Simulation summary

Q: What does optB88-vdW give for hexagonal In₃Ir₂RhZr₃ (P6̄2m)?
A: The calculated VBM–CBM gap is 0.00 eV.

Task: estimate the AM05 result for rhombohedral Al₂S₅SeZn₃ (R3) ((0001) in-plane biaxial strain of +3%).
Answer: calculated VBM–CBM gap 2.11 eV